DD-PBE0 on HSE06 geometries predicts that the Si<sub>Zr</sub>–C<sub>O</sub> complex in monoclinic zirconium(IV) oxide in P2<sub>1</sub>/c (charge +1, spin 1/2, on the O site with 4 Zr at a mean 2.21 Å, about C1 symmetry, nucleus: Zr with 7 O at 2.02 to 2.31 Å, 3.21 Å from the atom with the most spin) (remark: this charge is never the stable one; the isotropic part is numerically unsure by about 3 MHz; the isotropic part lacks core polarization) has an isotropic component of the ⁹¹Zr hyperfine tensor of -9.22 MHz.